{"compound": "amorphous SiO2 terminated with 2.1 OSiMe3 and 2.1 OH per nm²", "system": "C atom (in C5H8O2; bonded to 2 C and O) of reacted acetylacetone (enol) (turned into C6H11O2 (with CH3 from the slab, on Si)), adsorbed at a surface density of 0.69 × 10¹⁴ per cm²", "method": "r2SCAN ΔSCF on r2SCAN+rVV10 geometries", "remark": "not checked against measurements; one small patch, and a learned potential made the glass; the surface is metastable, as it has a lower form; other products may be lower", "core-level C 1s binding-energy shift (relative to C bonded to O and 2 C in gaseous Hacac, 1.31, 1.38 and 1.49 Å from its heavy neighbours) [eV]": -1.82, "initial-state part of the C 1s shift (relative to C bonded to O and 2 C in gaseous Hacac, 1.31, 1.38 and 1.49 Å from its heavy neighbours) [eV]": -1.18, "final-state (screening) part of the C 1s shift (relative to C bonded to O and 2 C in gaseous Hacac, 1.31, 1.38 and 1.49 Å from its heavy neighbours) [eV]": -0.64}
{"compound": "fluorinated (-111) face of monoclinic-phase HfO2 carrying 18.3 fluorine atoms per square nanometer", "system": "C atom (in CH3Al; bonded to 3 H and Al) of reacted AlHMe2 (split into CH3Al (on F) and CH4 (with no bond to the surface)), adsorbed at a surface density of 0.76 × 10¹⁴ per cm²", "method": "r2SCAN ΔSCF on r2SCAN+rVV10 geometries", "remark": "not checked against measurements; the surface is metastable, as it has a lower form; other products may be lower", "core-level C 1s binding-energy shift (relative to C bonded to 3 H and Al in gaseous AlHMe2) [eV]": 1.11, "initial-state part of the C 1s shift (relative to C bonded to 3 H and Al in gaseous AlHMe2) [eV]": 1.82, "final-state (screening) part of the C 1s shift (relative to C bonded to 3 H and Al in gaseous AlHMe2) [eV]": -0.71}